[r²SCAN] Na₃BrF₂ (P3̄m1): minimum optical phonon frequency ω_min at the Γ point (imaginary modes negative) = 88.35 cm⁻¹
[r²SCAN] CsPbCO₃F (P6̄m2), +1.5% biaxial (0001) strain at constant perpendicular cell length: minimum optical phonon frequency ω_min at the Γ point (imaginary modes negative) = -103.1 cm⁻¹
[r2SCAN+D3(BJ)] SiC (Cmmm), P = 9 GPa: minimum optical phonon frequency ω_min at the Γ point (imaginary modes negative) = 235.0 cm⁻¹
[HSE] AgSbF₆ (R3̄), P = 12 GPa: minimum optical phonon frequency ω_min at the Γ point (imaginary modes negative) = 75.33 cm⁻¹
[r²SCAN] V₃W₅ (Im3̄m), +0.75% (110) biaxial strain: minimum optical phonon frequency ω_min at the Γ point (imaginary modes negative) = 148.4 cm⁻¹
[r²SCAN] Ca₂BN₂I (R3̄m): minimum optical phonon frequency ω_min at the Γ point (imaginary modes negative) = 74.46 cm⁻¹, mean phonon thermal conductivity κph at a temperature of 300 K = 5.915 W/m·K, κL (⊥ c, 300 K) = 7.293 W/m·K, lattice contribution to the c-axis thermal conductivity at room temperature = 3.161 W/m·K, lattice thermal conductivity (κxx + κyy + κzz)/3 at room temperature with one isotope per element = 5.986 W/m·K
[CHGNet 0.3.0 (machine-learned potential)] Ba₂RuZnO₆ (Fm3̄m) (remark: not the ground state): minimum optical phonon frequency ω_min at the Γ point (imaginary modes negative) = 16.00 cm⁻¹
[HSE] BaS3 (Aea2): minimum optical phonon frequency ω_min at the Γ point (imaginary modes negative) = 38.90 cm⁻¹
[GGA-PBEsol] pyrite-type SnO₂, under uniaxial strain of +0.5% in the [111] direction: minimum optical phonon frequency ω_min at the Γ point (imaginary modes negative) = 95.10 cm⁻¹
[r²SCAN] K₂AcSbS₄ (P2/m): minimum optical phonon frequency ω_min at the Γ point (imaginary modes negative) = -114.9 cm⁻¹, ⟨ε∞⟩ = 5.665, polarization-averaged long-wavelength refractive index = 2.380
[r²SCAN] GaAl₂As₃ (P3m1), -2% (101̄0) biaxial strain: minimum optical phonon frequency ω_min at the Γ point (imaginary modes negative) = 56.67 cm⁻¹, mean phonon thermal conductivity κph at a temperature of 300 K = 48.60 W/m·K, κL (⊥ c, 300 K) = 53.90 W/m·K, lattice contribution to the c-axis thermal conductivity at room temperature = 38.01 W/m·K, lattice thermal conductivity (κxx + κyy + κzz)/3 at room temperature with one isotope per element = 49.14 W/m·K
[r²SCAN] InAl3N3As (Pm), at 4 GPa: minimum optical phonon frequency ω_min at the Γ point (imaginary modes negative) = 83.01 cm⁻¹
[LDA] Ti₄NiCu (P4/mmm): minimum optical phonon frequency ω_min at the Γ point (imaginary modes negative) = 118.0 cm⁻¹
[HSE] Ag3PO4 (P-3m1), +1% uniaxial strain along [11-20]: minimum optical phonon frequency ω_min at the Γ point (imaginary modes negative) = 24.69 cm⁻¹
[GGA-PBEsol] LaInTe₂ (R3m), under uniaxial strain of +2% in the [112̄0] direction: minimum optical phonon frequency ω_min at the Γ point (imaginary modes negative) = 51.09 cm⁻¹
[PBEsol+D4] Cs₂Li₄PSb (Pmm2): minimum optical phonon frequency ω_min at the Γ point (imaginary modes negative) = 29.26 cm⁻¹